AMSET without the carriers' screening of phonons (r²SCAN's bands fitted to HSE06's, with spin-orbit coupling) predicts that Mg1 Se5 Zn4 (#156) has a fraction of electron scattering due to polar phonons in the pure crystal at 900 K of 95 %, a best-to-worst-axis S²σ ratio at 900 K from AMSET, at the electron concentration that maximizes the best-axis S²σ of 2.9, a peak n-type thermoelectric power factor S²σ at 900 K along the most favorable axis, from AMSET of 5.0 μW/(cm K²), a σ (AMSET, n_e = 10¹⁹ cm⁻³, T = 900 K) of 85 S/cm and an electron mobility at n = 10¹⁹ cm⁻³ and 900 K (AMSET) of 53 cm2/V·s.
r²SCAN+U gives Cl1 S1 Sr1(010) surface (#71) a γ_surf of 0.20 J/m^2.
HSE06 gives Cu1 K1 Nd2 S4 (#63) a double refraction at 248 nm calculated from HSE06 hybrid-functional bands of 0.451 and a n(248 nm, HSE06) of 2.40.
r²SCAN predicts that Fe2 Ge2 Mn1(111) surface (#51) has a γ_surf of 1.50 J/m^2.
r²SCAN+rVV10 gives half-Heusler TiPdSn(111) surface a γ_surf of 1.85 J/m^2.
r²SCAN gives Mg1 O6 Si1 Te1 (#163) a net spin moment of 0.00 μB/atom.
r²SCAN predicts that B1 Cs3 S3 (#14) has a bulk modulus B_0 of 14 GPa.
r²SCAN+rVV10 gives Ho2 I2 Sn1 (#164) a volume per atom of 34.6 A^3/atom.
r²SCAN gives Mg2 O3 Zn1 (#71) (temperature: 300) a c-axis κ_lat at room temperature from first-principles Boltzmann transport (r²SCAN) of 16.51 W/m·K.
r²SCAN gives C1 N3 Ti4 (#166) a second-highest principal plasma energy divided by the highest of 1, a solar absorptivity of a planar surface of 36 %, a visible light transmittance of a film 10 nm thick of 61 %, a −ε′/ε″ (800 nm) of 3.64, a spectral reflectance at 800 nm of 87 % and an absolute reflectance anisotropy between polarizations at 800 nm of 0 points.
r²SCAN+U predicts that Y2MnFeO6 (P21/c) has a bulk modulus B_0 of 186 GPa.
r²SCAN+rVV10, with independent particles gives Ba2 Ni1 Zn1 (#38) a film k at 193 nm of 1.18, a film refractive index at 193 nm of 0.90 and a thickness needed to block 193 nm light to OD 3 of 95 nm.
r²SCAN+rVV10 predicts that K1 Rb1 Te1 (#129) has a κ_L along the highest-κ direction at room temperature (r2SCAN, BTE) of 0.92 W/m·K.
full matrix elements in PBEsol, on HSE06's bands predicts that Mg2 P2 Sr1 (#164) has a mobility of holes computed using the full matrix elements of 46 cm2/V·s.
Boltzmann equation in r²SCAN, with Mg's mass set to 112.4 predicts that zinc-blende magnesium telluride (temperature: 300, mass of: Mg, mass: 112.4) has a share of κ_lat due to interband phonon tunnelling at room temperature (r2SCAN, Boltzmann equation, mass substitution on one element) of 0.85 %, a four-phonon scattering fraction for heat-carrying modes at room temperature from the Boltzmann transport equation with r2SCAN and an altered atomic mass for one element of 16.6 %, a phonon mean free path at 50% cumulative lattice thermal conductivity at room temperature (BTE, r2SCAN, one element's mass changed) of 104.5 nm, a r2SCAN phonon thermal conductivity in the a direction at room temperature from Boltzmann transport theory with one element's mass artificially altered of 9.21 W/m·K, a b-direction κ_ph at room temperature from the Peierls–Boltzmann equation at the r²SCAN level, with one element assigned a different atomic mass of 9.21 W/m·K and a κ_ph ∥ c (300 K, phonon BTE, DFT-r2SCAN, modified mass for one element) of 9.21 W/m·K.
Meep, on r²SCAN with the gap of HSE06 gives B1 Ba1 Cu1 La1 O5 (#100) (gap: HSE06, wavelength: 274, period: 76, width: 23, height: 113) an extinction ratio of the wire-grid polariser at a wavelength of 274 nm of 3.2 dB and a TM transmittance of the wire-grid polarizer at 274 nm of 74 %.